DFT results

When K₂CaI₂Br₂ in #8 is calculated with DFT (PBEsol) (remark: doubtful), the hole effective mass mh* harmonically averaged over directions is 1.493 mₑ. We ran DFT (r2SCAN) on HgZnS₂ in #26 and found that its hole effective mass mh* harmonically averaged over directions is 0.308 mₑ. When SrC₂N₂Se₂ in #15 is calculated with DFT (r2SCAN) (remark: doubtful), the hole effective mass mh* harmonically averaged over directions is 1.851 mₑ. We ran DFT (PBEsol) on NH₄At in #44 and found that its hole effective mass mh* harmonically averaged over directions is 0.989 mₑ.